First-principles data

compound & system & theory & remark & mass-weighted displacement ΔQ between the charge states (+2/+1) [amu^½ Å] & largest displacement of an atom between the charge states (+2/+1) [Å] \\
\hline
corundum (Al$_2$O$_3$) & Si-H pair (Si$_{\mathrm{Al}}$–H$_{\mathrm{i}}$), spin-polarized, total moment 0 μB at charge state +2 and 1 μB at charge state +1 & HISS & it has rearranged away from the named sites; one charge is never the lowest (negative U); the pair isn't bound at some charges & 2.18 & 1.02 \\